Computed values

With harmonic transition-state theory on optB88-vdW//rev-vdW-DF2, we obtain for the reaction Rh(EtCp)(chd)* → Rh(cyclo[C(CHCH3)CHCHCHCH])(chd)* + H* on Rh(111) precovered with 5.7 NH per nm² (1.57 nm² cell, chd: 1,3-cyclohexadiene) (remark: the same calculation in rev-vdW-DF2 missed its lab check on clean surfaces' barriers; the barrier may be too high, as the path starts above the reactants' lowest state; may be too fast, as any rise to the separated fragments isn't counted) a decadic logarithm of the forward rate coefficient in s⁻¹ at 200 °C of -0.8, a decadic logarithm of the forward rate coefficient in s⁻¹ at 300 °C of 1.6 and a decadic logarithm of the forward rate coefficient in s⁻¹ at 400 °C of 3.4.